DFT results

DFT-HSE06 predicts that Mn incorporated on the Cu sublattice in orthorhombic SrCuO2 (1 out of 8) (remark: doubtful) has a spin polarisation of the electronic states near the Fermi level of -30.04 % and a net spin magnetisation per cell of 7.2 Bohr magnetons. PET-OMat-S (machine-learned potential) predicts that a neutral Si antisite on the Pd site (5-fold site) in Sc2IrPd3Si4 in No. 115 (pure-element reservoirs, 40-atom supercell) has a defect formation energy of 1.61 eV. DFT-r2SCAN predicts that Zr3AuN in Pm-3m has a DOS within ~0.4 eV of EF of 0.627 states/eV per atom, a Hill-averaged shear modulus GH of 81.76 GPa, a VRH Young's modulus of 211.3 GPa, a second-order elastic constant C11 of 316.3 GPa, a second-order elastic constant C12 of 96.29 GPa and a second-order elastic constant C44 of 66.93 GPa. DFT-HSE06 gives a neutral Au vacancy (site 4 of 5) in PtAu15 in P-6m2 (32-atom cell, Au-rich) (remark: doubtful: it includes the strain energy of another functional's geometry) a defect formation energy of 0.49 eV. DFT (LDA) predicts that MgHgGa2Al2S6Se2 in No. 1 (remark: doubtful: it includes the strain energy of another functional's geometry) has an enthalpy of mixing ΔH_mix from the P1 end members HgGaAlS3Se and MgGaAlS3Se of -0.448 meV per atom. MS-B86bl predicts that iron indium selenide (FeIn2Se4) in No. 121 has a magnetization M of 0.57 μB/atom. SCAN+rVV10 predicts that a neutral vacancy on the Se sublattice in a sheet of Ni5SiSe2 (32-atom host supercell) (remark: doubtful) has an E_vac − EF of 4.97 eV. DFT-r2SCAN gives a neutral Sb vacancy (site 1 of 2) in ScBiSb2Te6 in Cm (30-atom cell, from the pure elements) (remark: doubtful: it includes the strain energy of another functional's geometry) a defect formation energy of 1.61 eV. DFT-PBEsol predicts that ZrInSeS in No. 160 has a unit cell dimension a of 3.588 Å and a lattice parameter c of 24.33 Å. DFT-HSE06 predicts that NbMn4P2(001) in No. 136 (9.0 Å thin film) (remark: doubtful: it includes the strain energy of another functional's geometry) has a surface energy per unit area of 2.83 J/m². DFT-PBEsol gives the (110) surface of Sc3HfCu2 in P4/mmm (6.8 Å film) an E_vac − EF of 3.50 eV. r2SCAN+rVV10 gives the (11-20) surface of La6RhCo2 in P-31m (3.5 Å film) a surface energy per unit area of 0.99 J/m².